* V2WRu in Fm-3m: GGA-PBEsol shear modulus 126 GPa, Young's modulus 327 GPa
* ThTe4 in P4/mcc: r2SCAN+rVV10 shear modulus 17 GPa, Young's modulus 41 GPa
* SrSn3O4 in P-62c: r2SCAN meta-GGA shear modulus 23 GPa, Young's modulus 59 GPa
* Ti4Ta2Sn3C4 in P-6m2: DFT-LDA shear modulus 108 GPa, Young's modulus 269 GPa
* HfTaGaB3 in Cmcm: r2SCAN meta-GGA shear modulus 162 GPa, Young's modulus 391 GPa
* Be2V2O7 in P-1: r2SCAN+rVV10 shear modulus 80 GPa, Young's modulus 197 GPa
* BaZr2Al2O in P4/mmm: r2SCAN meta-GGA shear modulus 49 GPa, Young's modulus 120 GPa
* Ca10CoCr9O38(O2) in P1: r2SCAN+U shear modulus 28 GPa, Young's modulus 74 GPa
* skippenite (Bi2TeSe2): r2SCAN+rVV10 shear modulus 20 GPa, Young's modulus 49 GPa
* Sc4Zr9S24 in Cm: r2SCAN+rVV10 shear modulus 26 GPa, Young's modulus 65 GPa
* HgSc2HfS6 in C2/m: r2SCAN meta-GGA shear modulus 20 GPa, Young's modulus 47 GPa
* Zn3In2GaAs3Te3 in Pmm2: r2SCAN+rVV10 shear modulus 29 GPa, Young's modulus 74 GPa
* MnP-type cobalt monoarsenide: r2SCAN meta-GGA shear modulus 86 GPa, Young's modulus 219 GPa
* Ni3Al2Si in P-3m1: r2SCAN meta-GGA shear modulus 77 GPa, Young's modulus 204 GPa
* Zr3Al2N in P4132: r2SCAN meta-GGA shear modulus 92 GPa, Young's modulus 228 GPa
* Bi3CuW3TeO16 in P1: r2SCAN meta-GGA shear modulus 40 GPa, Young's modulus 100 GPa